Calculated properties

crystal & symmetry & system & functional & ε$_⊥$ (normal to the (001) plane) [%] \\
\hline
Fe$_3$Ni$_5$Zn$_2$ & No. 123 & (001)-plane biaxial strain: -1.5% & DFT (PBE) & 1.781 \\
FeRu & No. 129 & (001)-plane biaxial strain: -1.5% & DFT (PBEsol) & 2.026 \\